Formula, Method, Remark, Result
single Fe atom adsorbed on monolayer 1T-PtSe2, r2SCAN+rVV10, may depend on the cell and k-mesh, distance to the closest Se atom at the transition state for the easiest surface hop 2.32 angstrom; elevation above the unadsorbed surface's outermost atom at the activated state of the easiest hop 1.44 angstrom; Bader charge at the saddle point of the lowest-barrier hop 0.63 e; Hirshfeld spin moment (absolute value) of the diffusing adatom at the top of the lowest hopping barrier 3.22 μ_B
single adatom of Sn on a one-layer-thick WSe2 sheet, r2SCAN+rVV10, -, "shortest distance to an Se atom at the most stable adsorption site 2.69 angstrom; z_ad − z_top(clean) at the lowest-energy site 2.65 angstrom; Bader charge q in the most favorable site 0.18 e; absolute value of the Hirshfeld-projected spin moment on the adatom, most stable site 1.46 μ_B"